{"formula": "ScCu2Zn", "sg": "P4/mmm", "case": "P4/mmm order with 67% unlike pairs", "xc": "AM05", "remark": "doubtful: it includes the strain energy of another functional's geometry", "energy relative to the Fm-3m order [meV/atom]": 187.2}
{"formula": "VCo2Ga", "sg": "#123", "case": "P4/mmm ordering, 33% unlike pairs", "xc": "RPA@PBEsol", "remark": "doubtful: it includes the strain energy of another functional's geometry", "energy relative to the Fm-3m order [meV/atom]": 84.21}